Simulation summary

DFT-r2SCAN predicts that monoclinic Fe2Ni3Pt2 intermetallic [C2/m] has a net magnetization of 1.31 μ_B/atom.
DFT-r2SCAN predicts that tetragonal Ba2Pt3CuGa4 intermetallic [P-4m2] has a gallium 4s occupation number per atom of 1.4, a barycentre of the filled part of the Ga 4s band referenced to the Fermi energy of -6.33 eV, a gallium 4p occupation number per atom of 2.3 and a barycentre of the filled part of the Ga 4p band referenced to the Fermi energy of -3.08 eV.
DFT-r2SCAN predicts that LaMnSi2 [P21/m] has a PDOS(E_F) of lanthanum 5d orbitals per eV per atom of La of 0.59, a PDOS(E_F) of lanthanum 4f orbitals per eV per atom of La of 0.083, a PDOS(E_F) of manganese 3d orbitals per eV per atom of Mn of 0.68 and a PDOS(E_F) of silicon 3p orbitals per eV per atom of Si of 0.16.
DFT-r2SCAN gives hexagonal hafnium tin boride Hf2SnB [P63/mmc] a σ_abs/V for a small spherical nanoparticle in water at λ = 400–700 nm of 13 μm²/μm³ and a σ_abs/V for a small spherical nanoparticle in water at λ = 700–1350 nm of 6.0 μm²/μm³.
DFT-r2SCAN gives monoclinic magnesium iridium phosphide MgIr3P2 [C2/m] a σ_abs/V for a small spherical nanoparticle in water at λ = 400–700 nm of 12 μm²/μm³ and a σ_abs/V for a small spherical nanoparticle in water at λ = 700–1350 nm of 4.2 μm²/μm³.
DFT-r2SCAN predicts that orthorhombic YBiSiO5 [Pbca] has an avg. Bader charge (Y) of 2.30 e, an avg. Bader charge (Bi) of 1.97 e, an avg. Bader charge (Si) of 3.30 e and an avg. Bader charge (O) of -1.51 e.
DFT-r2SCAN predicts that cubic Sr2Ca6Au intermetallic [Fm-3m] has a d ln M/d ln V of 1.14 and a hydrostatic bulk modulus of 18.2 GPa.
r²SCAN+rVV10 gives monoclinic C17H16BrNO [P21] a minimum hydrogen–nitrogen bond distance d_min of 1.01 Å, a minimum carbon–hydrogen bond distance d_min of 1.08 Å, a minimum carbon–oxygen bond distance d_min of 1.22 Å, a nearest-neighbour C–C distance of 1.38 Å, a minimum carbon–nitrogen bond distance d_min of 1.38 Å and a minimum carbon–bromine bond distance d_min of 1.91 Å.